Calculated properties

TPSS gives BiSb3Se2Te4 in Imm2 (remark: doubtful: it includes the strain energy of another functional's geometry) a formation energy of -0.01 eV/atom.
MACE-MPA-0 (machine-learned potential) predicts that BaCoPtAs2 (barium cobalt platinum arsenide) in I-4m2 (remark: not the ground state) has an elastic constant C44 of 27.84 GPa.